Simulation summary

| Compound | Space group | System | Method | Remark | Result |
|---|---|---|---|---|---|
| SiBrCH3 adsorbed on Si-terminated tetragonal MoSi2(112) | - | - | r2SCAN+rVV10//rev-vdW-DF2 | the same calculation in rev-vdW-DF2 missed its lab check | energy of formation from CH₄(g), SiH₄(g), HBr(g) and H₂(g) -1.48 eV |
| an extra Li atom in amorphous ZrO2 | - | Fermi level at mid-gap | DD-PBE0 on r2SCAN geometries | not checked against measurements; a learned potential made the glass | charge state with the lowest formation energy 1 e |
| AlN | - | nitrogen on the aluminum site, charge -1, spin 1/2, about Cs symmetry, nucleus: N with 2 N at 1.45 Å, part of the defect and with the most spin | PBEsol on HSE06 geometries | - | a_iso(¹⁴N) 41.8 MHz; ¹⁴N anisotropic hyperfine constant b (A∥ = a + 2b) 32.1 MHz; C_Q(¹⁴N) 4.51 MHz; ∫(ρ↑ − ρ↓) dV over the atom's Voronoi cell 0.560 electrons |
| amorphous oxide with a metal composition of In:Ga:Zn = 3:1:2 | - | Zn atom (bonded to 5 O at 2.02 to 2.12 Å), undefected host, quenched structure no. 4 | r²SCAN | such values missed their lab check; a learned potential made the glass | C_Q(⁶⁷Zn) -18.0 MHz; quadrupolar asymmetry 0.09 |
| manganese on the Ni sublattice at the Σ3 (112)[11̄0] symmetric tilt grain boundary in NiAl with the CsCl structure | - | boundary loaded with 1.24 solute atoms per nm² | r²SCAN | - | shortest Mn–Al interatomic distance 2.49 angstrom; shortest Mn–Ni interatomic distance 2.79 angstrom; segregation-induced normal expansion of the grain boundary, relative to the undecorated boundary 0.03 angstrom; Mn solute magnetic moment 3.19 μ_B |
| bond-breaking step that turns adsorbed Ti(NH₂)Br₃ into adsorbed Ti(NH)Br₃ plus hydrogen adatom on N/Ti-terminated TiN(100) | - | - | rev-vdW-DF2 | - | N–H distance in the transition state, breaking bond 1.40 angstrom; transition-state imaginary-mode wavenumber with immobile slab atoms, sign dropped 1469 cm^-1; Bader charge on the adsorbate in the transition state (net) -0.68 e; ZPE correction to the forward barrier -0.16 eV |
| TeF₂⁺ formation from gas-phase TeOF₂ (e⁻ + TeOF₂ → TeF₂⁺ + O + 2e⁻) | - | - | ωB97M-V//ωB97X-D3(BJ) | not checked against measurements | thermochemical reaction threshold ΔE(0 K) 13.45 eV |
| InGaZnO₄ in a low-density amorphous state at 5.24 g/cm³ | - | Ga atom (bonded to 4 O; 2.89 Å from the defect) at an O vacancy holding one H (charge +1; as H on metal; the missing O was bonded to 1 In, 1 Ga and 1 Zn; nearest metals Zn at 1.9 Å, In at 2.2 Å, Zn at 2.7 Å, Ga at 2.9 Å and In at 3.2 Å) | r²SCAN | not checked against measurements; a learned potential made the glass; without the cell's charged background, about 0.2 eV higher per unit of positive charge; with the core hole its sign may differ | initial-state contribution to the Ga 1s binding energy shift from the average over Ga atoms in the defect-free film 0.38 eV; Ga 1s binding energy shift without final-state effects, relative to the same atom in the absence of the defect 0.16 eV |
| gaseous Te(NH2)(NEtMe)⁻ | - | doublet, anion of: amido(ethylmethylamido)tellurium | ωB97X-D3(BJ) | - | minimum Te–N distance between central atom and ligand 2.216 angstrom; center-to-ligand d_max(Te–N) 2.235 angstrom; ∠N–Te–N 152 degrees |
| gaseous GeBr3 | - | - | ωB97M-V//PBE0-D3(BJ) | - | ground-state spin multiplicity 2 |
| CoSi₂ | Fm3̄m, #225 | magnesium diffusing by the vacancy mechanism, substitutional on the Si site, paired with V_Si | optB86b-vdW on r2SCAN geometries | the same calculation in r2SCAN missed its lab check; an upper bound | E_a for diffusion at constant c_v 1.42 eV |
| AlAs | - | aluminum vacancy, charge -3, atom: Al with 4 As at 2.40 to 2.49 Å, 3.9 Å from the defect | r²SCAN | - | net Bader charge on Al in the ground state 1.96 e; shift in the QTAIM atomic charge of Al from its value in the defect-free crystal -0.03 e |
| amorphous SiO₂ with a surface OH density of 4.1 nm⁻² | - | etch step (*O)3SiF + H2S(g) → (*O)2SiF(SH) + *OH (H2S breaking the Si-O back bond), Si site with initial bond lengths Si-F 1.58 Å and Si-O 1.60, 1.61, 1.63 Å, breaking the 1.63 Å bond, 1.45 nm² cell | transition-state theory on r2SCAN+rVV10 | this method missed its lab check on barriers; one patch of a glass that a learned potential made; one site of one small amorphous model; the reference surface relaxed to a lower form; the surface is metastable, as it has a lower form | log10 of the elementary-step rate per free surface site in s⁻¹ from the gas at p = 1 Torr and T = 25 °C -23.2; log10 of the elementary-step rate per free surface site in s⁻¹ from the gas at p = 1 Torr and T = 250 °C -12.5; log10 of the elementary-step rate per free surface site in s⁻¹ from the gas at p = 1 Torr and T = 600 °C -6.6; log10 of the rate constant in s⁻¹ for reaction from the adsorbed state at 25 °C -19.5; log10 of the rate constant in s⁻¹ for reaction from the adsorbed state at 250 °C -6.2; log10 of the rate constant in s⁻¹ for reaction from the adsorbed state at 600 °C 0.9 |
| the gas-phase reaction CH3CH2SH + Si(OCH3)(OSiH3)3 → CH3OH + Si(OSiH3)3(SCH2CH3) | - | second reactant: a molecular model of a methoxy group; surface modeled: silica | transition-state theory with Eckart tunneling on ωB97M-V//ωB97X-D3(BJ) | not checked against measurements | log10 of the per-collision reaction probability at 100 °C in the high-pressure limit -25.3; log10 of the per-collision reaction probability at 200 °C in the high-pressure limit -21.6; log10 of the per-collision reaction probability at 300 °C in the high-pressure limit -19.1; log10 of the per-collision reaction probability at 400 °C in the high-pressure limit -17.4 |
| diffusion of the Si self-interstitial along the coincidence interface of Si-terminated CoSi2(111) with N-terminated wurtzite AlN(000-1) | - | 9:13 coincidence cell, rotation angle 13.9°, AlN strained by 0.7% and 0.7% | r²SCAN | this method missed its lab check; an idealized interface; the defect's lowest form includes an antisite, and might come apart | excess migration barrier over bulk for the easiest direction -1.56 eV; migration barrier in the easiest direction minus the bulk's, plus the segregation energy -3.39 eV |
| Ta single atom + V_Se(top) in free-standing 1T-HfSe₂ monolayer | - | - | HSE06+rVV10 on r2SCAN+rVV10 geometries | the same calculation in r2SCAN+rVV10 missed its lab check; may not be converged | E_TS (through-sheet penetration, free atom = 0) -3.50 eV; energy of the penetration transition state referenced to the adatom on the pristine sheet 1.26 eV |